Computed values

r2SCAN+rVV10//rev-vdW-DF2 run on splitting of CH3C(O)CHCCH2* into CH3C(CH)O* and CH2C* on the NiSi2(111) surface with silicon as the outermost layer (remark: the same calculation in rev-vdW-DF2 missed its lab check) finished: intrinsic activation energy of the surface step, from the adsorbed reactant = 1.53 eV, Ea,app (from the gas-phase reactant) = -1.66 eV